With RPBE//r²SCAN+rVV10, we obtain for N-adsorbed Ge(100) (θ = 12.5 N/nm², clean starting surface: p(2×2), buckled dimers) (1.28 nm² slab cell) (remark: a rebuilt layer, which a real surface needn't reach; r2SCAN+rVV10 missed its lab check on level shifts) a shift of the vacuum level from the unmodified surface (against the potential deep in the slab) of 0.05 eV.